DFT results

r²SCAN predicts that Nb5Mo4Au (P4/mmm, #123) has a ⟨V_Bader⟩(Nb) of 15.0 Å³, a ⟨V_Bader⟩(Mo) of 18.3 Å³ and a ⟨V_Bader⟩(Au) of 21.6 Å³.